Calculated properties

## rocksalt yttrium(II) oxide
PBEsol with the coupling to phonons results
Sommerfeld coefficient γ: 3.64 mJ/(mol K²)

## (102)-oriented monoclinic In3 Li6 Sn1 surface [P21/m]
DFT (r2SCAN) results
surface energy: 0.52 J/m2